Simulation summary

formula	space group	system	functional	remark	result
rutile cobalt fluoride	-	neutral cobalt vacancy, calculated in a cell of 24 atoms	GGA-PBEsol	-	net spin magnetic moment per cell 23 μ_B; maximum site-projected spin moment 2.803 μ_B
Hf₃SnO₈ (hafnium tin oxide)	Fmm2, #42	-	r²SCAN	doubtful: the cell's symmetry or starting geometry may have kept it from a lower structure	volumetric mass density 9.750 g/cm^3; mean nearest-neighbour (NN) spacing 2.026 Å; Sn–neighbour distance averaged over the 4 closest atoms 1.981 Å
Co-Cu compound Co₂Cu	P3̄m1, #164	zinc-on-cobalt substitution, substituted fraction x = 1/18	MACE-MPA-0 (machine-learned potential)	-	substitution energy -0.02 eV
CdBe₃SSe₃	R3m, #160	neutral cadmium-on-sulfur antisite defect, calculated in a cell of 32 atoms	PBE0@PBE	-	calculated max. energy gap near E_F 2.010 eV; calculated gap between the highest occupied and lowest unoccupied levels 1.556 eV; maximum site-projected spin moment 0.129 μ_B
Na3AgC2O6	P-6m2	-	r²SCAN	-	CBM effective mass 0.52 m_e
Al-Co compound Al₃Co	Pm3̄m, #221	(111) slab, slab thickness = 4.3 Å	SevenNet-0 (machine-learned potential)	-	γ_surf 0.90 J/m²
CuSnO2	P4mm	sheet, 4 layers	GGA-PBE	doubtful	E_vac − E_F 5.07 eV
C15 CaPt₂	-	gold-on-platinum substitution, x_Au = 25%	r²SCAN	-	a 7.735 Å; mean dopant-site bond length (CN = 6) 2.734 Å
Zn₃CdO₄ (zinc cadmium oxide)	Pm3̄m, #221	-	GGA-PBEsol	-	formation energy per atom -1.19 eV per atom
MoWS₄ (molybdenum tungsten sulfide)	P6̄m2, #187	niobium-on-tungsten substitution, +1.6% biaxial strain in the (0001) plane, 1/4 doping	rev-vdW-DF2	-	a 3.219 Å; c 12.16 Å; mean dopant-site bond length (CN = 6) 2.451 Å; ΔV/V (per-atom volumes) -1.028 %
SnTiO₄ (tin titanium oxide)	P312, #149	-	LDA+U	doubtful: it relaxed to a cell whose proportions differ from the given one's by over 8%	V/N 22.1 A^3/atom
Sc₃AlIn₂N₆ (scandium aluminum indium nitride)	Cm, #8	-	MS2	doubtful: it includes the strain energy of another functional's geometry	formation energy per atom -1.10 eV per atom